{"formula": "beta-MgMoO₄", "sg": "C2/m, No. 12", "case": "(010) surface plane, outermost layer 2 O (out of 6 O), subsurface Mg, a half layer of Mo, 4 O (out of 6 O) and Mg₂Mo₂O₄, from the bulk band edges", "xc": "HSE", "IP [eV]": 8.11}
{"formula": "cubic cesium tin iodide Cs₂SnI₆", "sg": "Fm3̄m, No. 225", "case": "(331) surface plane, outermost layer 2 I (out of CsI₃), subsurface CsI (out of CsI₃) and Sn, from the bulk band edges", "experiment": "Cs2SnI6 (Fm-3m): ionisation energy = 5.92 eV (approximate value, X-ray photoelectron spectroscopy)", "xc": "HSE", "IP [eV]": 6.50}
{"formula": "KSb2(PO4)(SO4)2", "sg": "P-1", "case": "(010) surface, ending in half a plane of O over half a plane of O and OS, from the bulk band edges", "xc": "r²SCAN", "IP [eV]": 7.85}
{"formula": "Magnéli phase Ti₆O₁₁", "sg": "P1̄, No. 2", "case": "(010) surface plane, outermost layer O, subsurface TiO, from the bulk band edges", "xc": "r2SCAN+U", "IP [eV]": 4.15}
{"formula": "orthorhombic lithium tantalum oxide Li₃TaO₄", "sg": "Pmn2₁, No. 31", "case": "(010) surface plane, outermost layer 2 Li, subsurface 2 O, from the bulk band edges", "xc": "r²SCAN", "IP [eV]": 6.76}
{"formula": "Na2Mg(CO3)2", "sg": "R-3", "case": "(0001) surface, ending in Na over CO3, from the bulk band edges", "xc": "HSE", "IP [eV]": 6.09}
{"formula": "GeSiO4", "sg": "I-4", "case": "(112) surface, ending in O over 2 O, from the bulk band edges", "xc": "r²SCAN", "IP [eV]": 9.95}
{"formula": "CaMgB14", "sg": "Imma", "case": "(010) surface, ending in B over B and 3 B, from the bulk band edges", "xc": "r²SCAN", "IP [eV]": 4.86}